First-principles data

rosiaite (PbSb2O6) by rSCAN (remark: doubtful: it includes the strain energy of another functional's geometry) → formation energy -1.6 eV per atom
Al2Cu2PtIrTi2 [P-4m2] by DFT-PBEsol → formation energy -0.7 eV per atom
AlNi7 [Fm-3m] by DFT-PBEsol → formation energy -0.2 eV per atom
Cu2I4BrCl [Pm] by DFT (LDA) (remark: doubtful: it includes the strain energy of another functional's geometry) → formation energy -0.5 eV per atom
CrTiP [P-62m] by TM (remark: doubtful: it includes the strain energy of another functional's geometry) → formation energy -1.0 eV per atom
Hf3VS4Te4 [P3m1] by rVV10 → formation energy -1.1 eV per atom
SnZr4C2Se [P-6m2] by DFT-r2SCAN → formation energy -1.2 eV per atom
Bi2AgCa [P4/nmm] by DFT-HSE06 → formation energy -0.4 eV per atom
InScCu2S4 [P222_1] by MACE-MPA-0 (machine-learned potential) → formation energy -0.8 eV per atom
SnMgN2 [Cm] by vdW-DF-cx (remark: doubtful: it includes the strain energy of another functional's geometry) → formation energy -0.5 eV per atom
SmNaK2Cl6 [Fm-3m] by SCAN+rVV10 → formation energy -2.2 eV per atom
Ti6CSb [R-3] by MACE-MPA-0 (machine-learned potential) → formation energy -0.4 eV per atom
PbIn2C [P6_3/mmc] by r²SCAN+SOC → formation energy 0.6 eV per atom
Ga2AlIn3As3Sb3 [P31m] by LAK (remark: doubtful: it includes the strain energy of another functional's geometry) → formation energy -0.3 eV per atom
Sn2Hf3Se7Te3 [P3m1] by vdW-DF-C09 (remark: doubtful: it includes the strain energy of another functional's geometry) → formation energy -0.8 eV per atom
PdNiNa2Cs2Se4 [Pmm2] by r²SCAN+rVV10 → formation energy -0.9 eV per atom
USb2 [P4/nmm] by DFT-HSE06 → formation energy -0.8 eV per atom; vs experiment: formation enthalpy -173.6 kJ/mol, or -0.5997 eV/atom (298.15 K, direct reaction calorimetry)
Ti2SSe3 [Pmm2] by TM (remark: doubtful: it includes the strain energy of another functional's geometry) → formation energy -1.1 eV per atom
VTi2ZrC4 [C2/m] by PET-MAD-S 1.6 (machine-learned potential) → formation energy -0.9 eV per atom
PbBa4Br10 [I4/m] by GAM → formation energy -2.0 eV per atom
WPt4Ag3 [I4/mmm] by DFT-HSE06 → formation energy 0.0 eV per atom
AuHf2As4 [P-4m2] by DFT-HSE06 (remark: doubtful: it includes the strain energy of another functional's geometry) → formation energy -0.7 eV per atom
Sn7Si [P-4m2] by DFT (LDA) (remark: doubtful: it includes the strain energy of another functional's geometry) → formation energy 0.1 eV per atom
Mn4C3O [Cmmm] by DFT-r2SCAN → formation energy -0.4 eV per atom
YLa5As6 [C2/m] by DFT-HSE06 (remark: doubtful: it includes the strain energy of another functional's geometry) → formation energy -1.8 eV per atom
ZrSi2 [P6_422] by WC (remark: doubtful: it includes the strain energy of another functional's geometry) → formation energy -0.6 eV per atom; vs experiment: ZrSi2 (Cmcm): formation enthalpy -162 kJ/mol
Sn2AgSe3 [Immm] by SevenNet-0 (machine-learned potential) → formation energy -0.3 eV per atom
V2Se5 [Pmmn] by DFT-r2SCAN (remark: doubtful: it includes the strain energy of another functional's geometry) → formation energy -0.4 eV per atom
Sn2ZrHfO8 [Pm] by SevenNet-l3i5 (machine-learned potential) → formation energy -2.4 eV per atom
Zr2TiV2N5 [R3m] by MACE-MPA-0 (machine-learned potential) → formation energy -1.4 eV per atom
ZrO2 [Pbcn] by RPA@r²SCAN → formation energy -3.7 eV per atom; vs experiment: ZrO2 (monoclinic, P21/c): formation enthalpy -258.1 kcal/mol
NbTa2TiO8 [C222] by AM05 (remark: doubtful: it includes the strain energy of another functional's geometry) → formation energy -2.8 eV per atom